Computed values

MgGeO3 (C2/m), (100) surface, 12.4 Å film | RPBE | electron affinity 5.07 eV
ZnCd₃S₄ (Cm), neutral antisite Zn on the Cd sublattice (site 1 of 3), 32-site supercell | r2SCAN meta-GGA | mean outward shift of the defect site's first shell of neighbours -0.155 Å | largest shift of a host atom 0.190 Å
SrFI (P4/nmm) | HSE06 hybrid DFT | theoretical band gap 5.47 eV
Li₂Sn₅ (P4/mbm) | GGA-PBE | density of states within about 0.4 eV of the Fermi level 0.361 states/eV per atom
La3YAl4O12 (Im-3m) | MACE-MPA-0+D3(BJ) (machine-learned potential) (remark: doubtful: the cell and its end members may not have kept one structure) | energy of mixing from LaAlO3 and YAlO3 in the Pm-3m structure 2.419 meV/atom
AgSbSeTe(112̄0) (P3m1), 8.5 Å thick film | MACE-MPA-0 (machine-learned potential) | surface energy 0.17 J/m2
Pt2Mo-type VNi₂(100) (Immm), 5.1 Å thick film | GGA-PBE | work function 4.39 eV
CdZn₂Se₃ (P3m1), Bi incorporated on the Se sublattice (next to 4 Zn), 1 in every 12 substituted | GGA-PBE | lattice constant a 4.173 Å | lattice constant c 10.40 Å | mean distance from the doped site to its 4 nearest neighbours 2.689 Å | change in volume per atom 2.717 %
Al₂PAs(112̄0) (R3m), 11.8 Å thick film | PBE0@PBE | electron affinity 3.90 eV
Ti₂Cd(110) (I4/mmm), 4.1 Å thick film | PET-OMat-S (machine-learned potential) | surface energy 1.42 J/m2
Fe₂CoNi(110) (P4/mmm), 4.1 Å thick film | DFT-LDA (remark: doubtful: it includes the strain energy of another functional's geometry) | surface energy 2.44 J/m2
TaW₃S₈ (Pmm2), In incorporated on the W sublattice (site 3 of 3), 1 in every 6 substituted | r2SCAN+D3(BJ) | density of states within about 0.4 eV of the Fermi level 0.417 states/eV per atom